First-principles data

Calculations on rhodium substituting for aluminum (RhAl) in cubic Al₄Sb₃As (space group P4̄3m, No. 215) (ordered alloy) with r²SCAN+rVV10 (remark: this charge state isn't settled) yield a Bader charge of the Rh atom (defect charge +2) of -0.31 e, a Bader charge of the Rh atom (defect charge 0) of -0.33 e and a Bader charge of the Rh atom (defect charge -1) of -0.33 e.
With r²SCAN, we obtain for Rh on In's site in InAl3As4 (space group P-43m) (an ordered alloy) (remark: this charge state isn't settled) a Bader charge of the Rh atom (defect charge 0) of 0.01 e.
Calculations on rhodium substituting for zinc (RhZn) in cubic MgZn₇Se₈ (space group F4̄3m, No. 216) (atomically ordered alloy, substitution at the 4b Wyckoff site, 4 neighbouring Se atoms, average site–Se distance 2.47 Å) with r²SCAN yield a Bader charge of the Rh atom (defect charge +2) of 0.41 e, a Bader charge of the Rh atom (defect charge +1) of 0.43 e, a Bader charge of the Rh atom (defect charge 0) of 0.44 e and a Bader charge of the Rh atom (defect charge -1) of 0.25 e.